When a Zn atom (neighbours O at 1.88, 1.98 and 2.06 Å; H at 1.71 Å; nearest metal Ga at 2.81 Å; 1.71 Å from the defect) at an O vacancy holding one H (charge +1; as H on metal; the missing O was bonded to 1 Ga and 2 Zn; nearest metals Zn at 1.9 Å, Zn at 2.1 Å, Ga at 2.1 Å, Zn at 2.8 Å and In at 3.3 Å) in a-InGaZnO4 is calculated with r2SCAN meta-GGA (remark: not checked against measurements; a learned potential made the glass; includes a lasting rearrangement of the glass; without the cell's charged background, about 0.2 eV higher per unit of positive charge; with the core hole its sign may differ), the initial-state zinc 1s core-electron binding energy minus its mean value in the film without defects is 0.72 eV and the initial-state Zn 1s core-level binding energy shift relative to the same atom in the defect-free structure is 0.85 eV.